Calculations on the gas-phase reaction HfF4 + H2S → HfF3(SH) + HF with CCSD(T)//PBE0-D3(BJ) (remark: not checked against measurements) yield a molar enthalpy of reaction, Δ_rH_m, at 298 K of 94.0 kJ/mol.
With ωB97M-V//PBE0-D3(BJ) in PySCF, we obtain for the gas-phase reaction AlEt2Cl + NH3 → AlEt2(NH2) + HCl (remark: not checked against measurements) a molar enthalpy of reaction, Δ_rH_m, at 298 K of 72.5 kJ/mol.
With optB88-vdW//PBE0-D3(BJ), we obtain for the gas-phase reaction RhCl(PF3)2 → Rh(PF3)2 + Cl (remark: not checked against measurements) a 298 K enthalpy of reaction of 360.3 kJ/mol.
Calculations on the gas-phase reaction Al(EtCp)I2 → Al(CH3)I2 + cyclo[C(CH2)CHCHCHCH] with ωB97M-V//PBE0-D3(BJ) (remark: not checked against measurements) yield a 298 K enthalpy of reaction of 164.5 kJ/mol.
With optB88-vdW//PBE0-D3(BJ), we obtain for the gas-phase reaction RhCl(PF3)2 → RhCl(PF3) + PF3 (remark: not checked against measurements; spin-orbit coupling is treated only roughly; a ground state's spin is unsure) a 298 K enthalpy of reaction of 227.9 kJ/mol.
With PW6B95-D3(BJ)//ωB97X-D3(BJ), we obtain for the gas-phase reaction MoCl5 + Si(OOH)(OSiH3)3 → Mo(OOSi(OSiH3)3)Cl4 + HCl (second reactant: a molecular model of a hydroperoxide; surface modeled: silica) (remark: not checked against measurements; the new group bends back onto the metal, which a surface may not allow) a H(products) − H(reactants) at 298 K of -39.3 kJ/mol.
With CCSD(T)//PBE0-D3(BJ), we obtain for the gas-phase reaction Ru(dmpd)2 + H2 → Ru(dmpd)H + Hdmpd (dmpd: 2,4-dimethylpentadienyl) (remark: not checked against measurements) a molar enthalpy of reaction, Δ_rH_m, at 298 K of 246.2 kJ/mol.
Calculations on gas-phase ligand exchange between TaI₅ and Al(CH₃)₂Cl to form TaClI₄ and Al(CH₃)₂I with PW6B95-D3(BJ)//ωB97X-D3(BJ) (remark: not checked against measurements) yield a H(products) − H(reactants) at 298 K of 1.7 kJ/mol.
Calculations on the gas-phase reaction Sc(Me-amd)Cp2 → ScCp2 + Me-amd (Me-amd: N,N'-dimethylacetamidinate) with ωB97M(2)//PBE0-D3(BJ) (remark: not checked against measurements) yield a 298 K enthalpy of reaction of 456.8 kJ/mol.
With PBE0-D3(BJ), we obtain for the gas-phase reaction SiH(NMe2)3 + HF → SiF(NMe2)3 + H2 a molar enthalpy of reaction, Δ_rH_m, at 298 K of -143.8 kJ/mol and a reaction entropy ΔSr (298 K, 1 bar) of -19 J/(mol K).
Calculations on the gas-phase reaction CH3CCN(CH3)CH3 → CH3CCNCH3 + CH3 with r2SCAN+rVV10//PBE0-D3(BJ) yield a 298 K enthalpy of reaction of 227.4 kJ/mol.
With rev-vdW-DF2//PBE0-D3(BJ), we obtain for the gas-phase reaction CH2F2 → CH2F + F (remark: not checked against measurements) a 298 K enthalpy of reaction of 514.9 kJ/mol.
Calculations on the gas-phase reaction AlH3(NEtMe2) → AlH(NEtMe2) + H2 with CCSD(T)//PBE0-D3(BJ) (remark: not checked against measurements) yield a molar enthalpy of reaction, Δ_rH_m, at 298 K of 181.6 kJ/mol.
Calculations on the gas-phase reaction Al(dmap)Cl2 → Al(CH3NCH2CH(CH3)O)Cl2 + CH3 (dmap: 1-dimethylamino-2-propoxide) with r2SCAN-D4//PBE0-D3(BJ) (remark: not checked against measurements) yield a 298 K enthalpy of reaction of 286.1 kJ/mol.
Calculations on the gas-phase silylation InF3 + Si2H6 → In(SiH3)F2 + SiH3F with PW6B95-D3(BJ)//ωB97X-D3(BJ) (remark: not checked against measurements) yield a H(products) − H(reactants) at 298 K of -149.6 kJ/mol.
Calculations on the gas-phase reaction Al(N(CH3)2)2(Me-amd) → AlH(N(CH3)2)(Me-amd) + CH3NCH2 (Me-amd: N,N'-dimethylacetamidinate) with rev-vdW-DF2//PBE0-D3(BJ) (remark: not checked against measurements) yield a 298 K enthalpy of reaction of 152.1 kJ/mol.